DFT (PBE) predicts that KMg2Au4 [I4/mmm, no. 139] has a formation enthalpy of -0.38 eV/atom.

DFT (r2SCAN) gives Tl6Si2O7 [R-3] a formation enthalpy of -1.66 eV/atom.

DFT (r2SCAN) predicts that MgB2N2 [R-3m] has a formation enthalpy of -0.69 eV/atom.

r2SCAN+rVV10 gives Mg5TaO3N3 [C2/m, no. 12] a formation enthalpy of -2.19 eV/atom.

DFT (r2SCAN) gives PdCuBe [P4/mmm] a formation enthalpy of -0.32 eV/atom.

DFT (r2SCAN) gives NaCa3Ag2P3 [Amm2, no. 38] a formation enthalpy of -0.91 eV/atom.

DFT (PBEsol) predicts that ZrW2B4 [Immm, no. 71] has a formation enthalpy of -0.66 eV/atom.

HSE06+D3 predicts that HgCdI4 [C2/m] has a formation enthalpy of -0.49 eV/atom.